Computed values

Formula & Space group & Functional & Average volume per atom [Å³/atom] \\
\hline
Hf2N2Se & P-3m1 & r²SCAN & 15.0 \\
Al9N10Sc & P3m1 & r²SCAN & 10.6 \\
N9NaY6Zr2 & R3m & r²SCAN & 14.2 \\
Bi24Pb3S3Se5Te20Th & Cm & r²SCAN & 34.3 \\
BiK2O6Pa & P23 & r²SCAN & 18.1 \\
AsGe3N7Si3 & P31c & HSE & 11.9 \\
Cr3LiMgO8V & R3m & r²SCAN+U & 10.2 \\
Ta2InC & R-3m & r²SCAN & 16.3 \\
Ta3In2C2 & P63/mmc & r²SCAN & 15.5 \\
F42PbPd7Zn6 & R-3 & r²SCAN0 & 12.4 \\
HgSr2Te2 & P4/nmm & r²SCAN+rVV10 & 34.9 \\
Ca20Si8O33(CO3)3 & P1 & r²SCAN & 13.3 \\